crystal  symmetry  functional  formation energy from the elements [eV per atom]
NdNiAs2  P4/nmm, #129  r2SCAN  -0.98